Simulation summary

hexagonal U3RuRh2Sn3 [P-6] was studied in DFT-PBEsol, where its N(E) within ~0.4 eV of E_F equals 1.868 states/eV per atom, its spin polarization near the Fermi level equals 75.16 %, its largest single-site spin moment (m_max) equals 1.726 Bohr magnetons and its E_mix (ref. URuSn and URhSn, both P31m) equals -9.989 meV atom⁻¹.
A neutral As vacancy (9-fold site) in HfCo6As4 [P-6m2] (33-atom cell) was studied in DFT-PBEsol, where its N(E) within ~0.4 eV of E_F equals 0.813 states/eV per atom, its spin polarization near the Fermi level equals -2.26 %, its total spin moment m_s of the cell equals 1.561 Bohr magnetons and its largest single-site spin moment (m_max) equals 0.307 Bohr magnetons.
Within hybrid DFT (HSE06), orthorhombic V4C2Si [Cmcm] is found to have a N(E) within ~0.4 eV of E_F of 0.405 states/eV per atom.
FeCoPtNi5 [P4/mmm] was studied in N12, where its N(E) within ~0.4 eV of E_F equals 1.214 states/eV per atom, its spin polarization near the Fermi level equals -52.55 % and its largest single-site spin moment (m_max) equals 2.714 Bohr magnetons.
Within HSE06+D3(BJ), Nb3Mo9S6As2Se16 [P31m] (close pair) is found to have a N(E) within ~0.4 eV of E_F of 0.304 states/eV per atom.
A germanium-for-molybdenum substitution (Ge_Mo) in cubic perovskite BaMoO3 (with 14.3% germanium) was studied in hybrid DFT (HSE06), where its N(E) within ~0.4 eV of E_F equals 0.240 states/eV per atom.
hexagonal Ti2AlN [P6_3/mmc] was studied in r2SCAN+rVV10, where its N(E) within ~0.4 eV of E_F equals 0.423 states/eV per atom.
monoclinic Sn3PtS5Te3 [Cm] was studied in optB88-vdW, where its N(E) within ~0.4 eV of E_F equals 0.230 states/eV per atom.